DFT results

Formula & Space group & System & Method & Remark & Result & expt. \\
\hline
HfNiGe & #62 & - & r²SCAN & - & average volume per atom 15.1 Å³ per atom & - \\
Sr$_{2}$Ca$_{2}$I$_{3}$Br$_{5}$ & #8 & - & r²SCAN & - & effective mass of electrons 0.78 mₑ & - \\
NaIrSe$_{2}$ & #160 & - & PBEsol0 & - & theoretical E$_{g}$^dir 2.335 eV & - \\
B3As2Sb & Imm2 & - & r2SCANh & - & theoretical energy band gap 1.49 eV & - \\
MnPtO$_{4}$ & #109 & - & r²SCAN & - & theoretical E$_{g}$^dir 0.303 eV & - \\
Sc$_{2}$Ti$_{4}$O$_{11}$ & #12 & - & r2SCAN+D3(BJ)-ATM & - & average volume per atom 11.7 Å³ per atom & - \\
Ta$_{2}$WC$_{2}$Si & #107 & - & HSE & - & formation enthalpy -0.18 eV per atom & - \\
SrLiBi & #194 & - & mTASK & - & orientationally averaged effective hole mass (harmonic average) 0.238 mₑ & - \\
V$_{2}$Ag$_{3}$Zn & #123 & - & r²SCAN & not the ground state; doubtful & (ρλ)_c 18.44 10⁻¹⁶ Ω m² & - \\
wurtzite beryllium oxide & - & ε_[1-100] = -1%, uniaxial & SG4 & - & minimum optical phonon frequency ω$_{min}$ at the Γ point (imaginary modes negative) 320.0 cm^-1; average high-frequency dielectric constant 3.139; n$_{∞}$ (orientational average) 1.772 & unstrained BeO (P63mc): refractive index 1.71 (average index); unstrained BeO (alpha, P63mc): electronic permittivity 3 (300 K, approximate) \\
GaAlN$_{2}$ & #123 & ε_[100] = +3%, uniaxial & N12 & - & theoretical energy band gap 1.35 eV & - \\
RuCo$_{2}$NiSi$_{8}$ & #123 & - & r²SCAN & - & average volume per atom 13.2 Å³ per atom & - \\
Ba$_{2}$RuAlO$_{6}$ & #225 & +3% shear deformation between [110] and [001] & GGA-PBEsol & not the ground state & total magnetic moment per atom 0.28 μB/atom & - \\
nickel monosilicide (NiSi) & #59 & +2.25% shear deformation between [001] and [010] & r²SCAN & - & theoretical energy band gap 0.00 eV & unstrained NiSi (Pnma): band gap 0 eV (metallic, no gap) \\
Li3LuAs2 & C2/m & - & r²SCAN & - & max. Γ phonon freq. (computed cell) 474.7 cm^-1 & - \\
In$_{3}$GaAlAs$_{5}$ & #160 & - & DFT-LDA & doubtful: it includes the strain energy of another functional's geometry & formation enthalpy -0.27 eV per atom & - \\